MoSTe (Cm), sheet, 3 layers by LDA (remark: doubtful) => E<sub>vac</sub> − E<sub>VBM</sub> 5.07 eV
SnGe2Te3 (Cm), (010) surface, 8.5 Å film by PBE => E<sub>vac</sub> − E<sub>VBM</sub> 4.47 eV
ordered AlP<sub>0.5</sub>As<sub>0.5</sub> (R3m), (11-20) face, slab thickness = 3.9 Å by LDA => E<sub>vac</sub> − E<sub>VBM</sub> 6.00 eV
hafnium(IV) sulfide (I-42d), (110) face, slab thickness = 7.8 Å by PBEsol (remark: doubtful: the cells may differ in a second way, such as a distortion that only some of them made, so their differences needn't come from the stated change) => E<sub>vac</sub> − E<sub>VBM</sub> 6.64 eV
SnSb<sub>2</sub>Te<sub>4</sub> (R-3m), isolated sheet, number of layers: 1 by LDA => E<sub>vac</sub> − E<sub>VBM</sub> 5.00 eV
gallium monoselenide, isolated sheet by PBE => E<sub>vac</sub> − E<sub>VBM</sub> 5.82 eV
ordered Ge<sub>0.25</sub>Si<sub>0.75</sub> (Cmcm), (001) face, 5.9 Å thick hydrogen-passivated film by PBE => E<sub>vac</sub> − E<sub>VBM</sub> 4.82 eV
2H-gallium monoarsenide, (10-10) face, slab thickness = 10.6 Å by RPBE => E<sub>vac</sub> − E<sub>VBM</sub> 4.74 eV; vs experiment: GaAs (F-43m): ionisation energy = 5.47 eV (vacuum-cleaved surface)
ordered Sc<sub>0.5</sub>In<sub>0.5</sub>N (P4/mmm), (110) face, slab thickness = 11.4 Å by PBE => E<sub>vac</sub> − E<sub>VBM</sub> 3.76 eV
As2Se3 (C2/m), sheet, 2 layers by PBE+D3(BJ) => E<sub>vac</sub> − E<sub>VBM</sub> 5.12 eV
skippenite (Bi2Se2Te) (R-3m), sheet, 3 layers by PBE0@PBE => E<sub>vac</sub> − E<sub>VBM</sub> 6.03 eV
GeSi2 (P3m1), (11-20) surface, 7.8 Å film, hydrogen-capped by LDA => E<sub>vac</sub> − E<sub>VBM</sub> 4.73 eV
trirutile magnesium ditantalate, (001) face, slab thickness = 13.8 Å by LDA => E<sub>vac</sub> − E<sub>VBM</sub> 7.56 eV
AgAsO2 (C2), (001) surface, 12.6 Å film by WC => E<sub>vac</sub> − E<sub>VBM</sub> 5.17 eV
AgHF2 (R-3m), (11-20) surface, 7.4 Å film by PBE => E<sub>vac</sub> − E<sub>VBM</sub> 5.97 eV
wurtzite gallium monophosphide (P6<sub>3</sub>mc), (11-20) face, slab thickness = 5.7 Å by HSE06@PBE => E<sub>vac</sub> − E<sub>VBM</sub> 6.10 eV; vs experiment: GaP (F-43m): ionisation energy = 6.05 eV
BiSbSe3 (Cc), (010) surface, 11.2 Å film by PBE => E<sub>vac</sub> − E<sub>VBM</sub> 4.66 eV
CuPt-ordered InGaP2 (R3m), (11-20) surface, 8.1 Å film by PBE => E<sub>vac</sub> − E<sub>VBM</sub> 5.31 eV
rock-salt PbTe (Fm-3m), (001) surface, 16.1 Å film by HSE06 => E<sub>vac</sub> − E<sub>VBM</sub> 4.80 eV; vs experiment: PbTe (Fm-3m): ionisation energy = 5 eV (photoemission threshold)
lutetium orthotantalate (Pc), (010) face, slab thickness = 15.1 Å by PBE+rVV10L => E<sub>vac</sub> − E<sub>VBM</sub> 7.37 eV
wolframite-type ScNbO4 (P2/c), (001) surface, 5.1 Å film by HSE06 => E<sub>vac</sub> − E<sub>VBM</sub> 7.84 eV
Cd3SeTe2 (P3m1), (11-20) surface, 4.5 Å film by PW91 => E<sub>vac</sub> − E<sub>VBM</sub> 5.41 eV
AgGaSSe (Cc), (010) face, slab thickness = 8.2 Å by PBEsol => E<sub>vac</sub> − E<sub>VBM</sub> 5.70 eV
ordered In<sub>0.5</sub>Ga<sub>0.5</sub>S (P3m1), isolated sheet, 2L by PBE+D3(BJ) => E<sub>vac</sub> − E<sub>VBM</sub> 6.23 eV
3R-MoSSe (R3m), sheet, 2 layers by HSEsol (remark: doubtful) => E<sub>vac</sub> − E<sub>VBM</sub> 6.22 eV
BeCl2 (P-3m1), sheet, 1 layer by rev-vdW-DF2 => E<sub>vac</sub> − E<sub>VBM</sub> 7.79 eV
InGaSe2 (P-3m1), sheet, 1 layer by PBEsol+D3(BJ) (remark: doubtful) => E<sub>vac</sub> − E<sub>VBM</sub> 6.09 eV
Ga2TeSe (P63mc), sheet, 2 layers by PBE+D3(BJ) (remark: doubtful) => E<sub>vac</sub> − E<sub>VBM</sub> 5.50 eV
GeSiCSn (R3m), (11-20) face, slab thickness = 7.5 Å by PBEsol => E<sub>vac</sub> − E<sub>VBM</sub> 4.55 eV
alpha-platinic oxide (P-3m1), isolated sheet, 2L by r²SCAN+D3(BJ) => E<sub>vac</sub> − E<sub>VBM</sub> 7.27 eV
In<sub>3</sub>PAsSb (Cm), (010) face, slab thickness = 6.6 Å by optB86b-vdW => E<sub>vac</sub> − E<sub>VBM</sub> 5.01 eV
bismuth oxytelluride (I4/mmm), (101) face, slab thickness = 3.8 Å by PBEsol => E<sub>vac</sub> − E<sub>VBM</sub> 4.65 eV